| Crystal | Symmetry | System | Method | Remark | Defect formation enthalpy ΔHf [eV] |
|---|---|---|---|---|---|
| orthorhombic Ti4NiAl7 | No. 71 | neutral B at an interstitial site (B_i), relative to the pure elements, supercell of 36 atoms | GGA-PBEsol | - | 0.40 |
| TiPt2SSe5 | P3m1 | neutral Se vacancy (site 2 of 5), 36-atom cell, from the pure elements | MACE-MPA-0 (machine-learned potential) | doubtful: it includes the strain energy of another functional's geometry | 1.48 |
| orthorhombic ordered Sc0.5Al0.5N | No. 25 | neutral Al vacancy (VAl) (site 1 of 3), relative to the pure elements, supercell of 48 atoms | r2SCAN-L | doubtful: it includes the strain energy of another functional's geometry | 6.78 |
| cubic Si8C7Ge | No. 216 | neutral antisite Ge on the Si sublattice (GeSi) (3-fold site), relative to the pure elements, supercell of 64 atoms | GGA-PBEsol | - | 1.19 |
| tetragonal La2Ag3CuSn4 | No. 115 | neutral antisite Ag on the Sn sublattice (AgSn) (site 2 of 3), relative to the pure elements, supercell of 30 atoms | vdW-DF2 | doubtful: it includes the strain energy of another functional's geometry | -0.39 |
| tetragonal VPt14Ni | No. 123 | neutral Pt vacancy (Vac_Pt) (site 5 of 5), relative to the pure elements, supercell of 32 atoms | PET-OMat-S (machine-learned potential) | - | 1.17 |
| PtPd4Cu3 | Pmma | neutral Cu vacancy (site 1 of 3), 32-atom cell, from the pure elements | GGA-PBEsol | - | 1.64 |
| monoclinic ordered W0.5Mo0.5S1.5Te0.5 | No. 6 | neutral antisite Te on the Mo sublattice (TeMo) (next to 5 S and 1 Te), relative to the pure elements, supercell of 24 atoms | rev-vdW-DF2 | - | 5.76 |
| tetragonal Y2RuNi3Ga4 | No. 115 | neutral antisite Ru on the Y sublattice (RuY), relative to the pure elements, supercell of 30 atoms | mBEEF | doubtful: it includes the strain energy of another functional's geometry | 4.21 |
| orthorhombic Ir5AuZn6 | No. 71 | neutral antisite Au on the Ir sublattice (AuIr) (site 1 of 3), relative to the pure elements, supercell of 24 atoms | GGA-PBEsol | - | -0.48 |
| monoclinic La2Se3 | No. 11 | neutral La self-interstitial (La_i), Se-rich environment, 30 atoms per supercell | HSE | doubtful: it includes the strain energy of another functional's geometry | 5.06 |
| trigonal Fe6BSi2 | No. 157 | neutral Fe vacancy (VFe) (13-fold site), relative to the pure elements, supercell of 27 atoms | N12 | doubtful: it includes the strain energy of another functional's geometry | 1.99 |